According to PBEsol on r2SCAN+rVV10 geometries, a polar Pca2_1 Hf0.5Zr0.5O2(001) slab between the (110) faces of two tungsten electrodes shorted together (8 cation monolayers, ordered alloy, bcc W epitaxially strained to the film, abrupt interfaces, single domain, cubic fluorite reference for P, H added at the top interface (added atoms per outermost cation = 1/2)) (remark: not checked against measurements; such voltages were far off in lab checks, mostly with the wrong sign) has a built-in voltage (top electron barrier minus bottom, at zero displacement field) of 0.04 V.

At the PBEsol on r2SCAN+rVV10 geometries level, a polar Pca2_1 Hf0.5Zr0.5O2(111) slab between the (0001) faces of two ruthenium electrodes shorted together (6 cation planes thick, ordered alloy, hcp Ru strained to fit the film, abrupt single-domain model, polarization counted from cubic fluorite, with 1/2 F added for each outermost cation at its top interface) (remark: not checked against measurements; such voltages were far off in lab checks, mostly with the wrong sign) shows a built-in voltage (top electron barrier minus bottom, at zero displacement field) of -0.02 V.

According to TASK on r2SCAN+rVV10 geometries, a polar Pca2_1 Hf0.5Zr0.5O2(001) slab between the (110) faces of two molybdenum electrodes shorted together (8 cation monolayers, ordered alloy, bcc Mo epitaxially strained to the film, abrupt interfaces, single domain, cubic fluorite reference for P, O added at the top interface (added atoms per outermost cation = 1/6)) (remark: not checked against measurements; such voltages were far off in lab checks, mostly with the wrong sign) has a built-in voltage (top electron barrier minus bottom, at zero displacement field) of -0.10 V.